Crystal	System	Method	Remark	Result
α-cristobalite SiO2 (101) with silanol number αOH = 4.9 nm⁻² (single silanols)	C atom (in a molecule with no bond to the surface; bonded to 2 H, C and S) of intact adsorbed HexSH, at a coverage of 0.61/nm²	r2SCAN ΔSCF on r2SCAN+rVV10 geometries	its lab check passed, but had no case like this	binding energy Eb of the carbon 1s level with respect to the vacuum level of the surface without adsorbates (calibrated to one measured line) 290.82 eV
bare Ru(0001) surface	C atom (bonded to H, 2 C and Ru, and to 2 Ru of the surface) of intact adsorbed (benzene)(1,3-cyclohexadiene)ruthenium, at a coverage of 0.99/nm²	PBEsol ΔSCF on r2SCAN+rVV10 geometries	its lab check passed, but had no case like this; partly dissociated, with a bond stretched by over 18%; at best metastable, as a reacted form is lower	C 1s core-level binding energy relative to EF (calibrated against one experimental peak) 284.83 eV
bare α-Al2O3(0001)	C atom (bonded to 3 H and C; C-C 1.47 Å) of intact adsorbed acetylacetone (enol), coverage 0.73 per nm²	PBEsol ΔSCF on r2SCAN+rVV10 geometries	at best metastable, as a reacted form is lower	binding energy Eb of the carbon 1s level with respect to the vacuum level of the surface without adsorbates (calibrated to one measured line) 291.02 eV